* orthorhombic CsNa₃P₄O₁₂·4H₂O in Imm2: HSE06 hybrid DFT calculated energy gap 7.04 eV
* monoclinic VI₂Br in C2/m: r2SCAN+U+rVV10 [101] hole mass 0.44 m_0, b-axis hole effective mass 0.95 m_0, [101̄] hole mass 6.1 m_0
* orthorhombic Sr₂CaBi₂ in Ibam: r2SCAN+rVV10 occupation n_6s per Bi atom 1.8, mean energy of the filled bismuth 6s states measured from the valence band edge -9.75 eV, occupation n_6p per Bi atom 4.9, mean energy of the filled bismuth 6p states measured from the valence band edge -1.15 eV
* monoclinic Rb₃ScO₃ in C2/m: r2SCAN shifted to the HSE06 gap n (λ = 589 nm, E at 33° to c) 1.70, refractive index along the b axis at 589 nm 1.74, refractive index for 589 nm light polarised at an angle of 44° to the a-axis 1.76
* monoclinic Ba₂CaIn₂As₄ in C2/m: r2SCAN+SOC spin-splitting energy ΔE (VB) 0.00 meV, valence-band spin-splitting coefficient α 0.00 eV Å, conduction-band spin splitting Δc 0.00 meV, CB spin-splitting coefficient α 0.00 eV Å
* tetragonal In₁₂GeBi₃ in P4/mmm: r2SCAN meta-GGA density of electronic states at εF 0.49 per eV per atom
* tetragonal MnSi₂ (manganese disilicide) in P4/mmm: r2SCAN meta-GGA plasma frequency ωp 2.15 eV, Fermi-surface rms average of vF 2.62 ×10⁵ m/s, electrical resistivity times electron MFP 36.0 ×10⁻¹⁶ Ω m², minimum plasma frequency 1.50 eV, Drude plasma energy (maximum over directions) 2.40 eV, ρ × λ (best axis) 27.1 ×10⁻¹⁶ Ω m²
* cubic Cs₂AgEuCl₆ in Fm3̄m: HSE06 hybrid DFT calculated energy gap 1.12 eV
* monoclinic MnSb₄ in C2/m: r2SCAN+rVV10 density of electronic states at εF 0.40 per eV per atom
* high-pressure spodumene (LiAlSi₂O₆): r2SCAN meta-GGA Al quadrupolar coupling constant CQ (absolute value) 1.78 MHz, position of the highest-frequency peak in the aluminum NQR spectrum 0.495 MHz
* trigonal CsBiGeCl₆ in P312: r2SCAN+rVV10 mh* (ab plane) 30 m_0, effective hole mass along the crystallographic c axis 26 m_0
* hexagonal ScMgPd in P6̄2m: r2SCAN meta-GGA average Bader volume of Sc 12.8 Å^3, average Bader volume of Mg 7.0 Å^3, average Bader volume of Pd 37.7 Å^3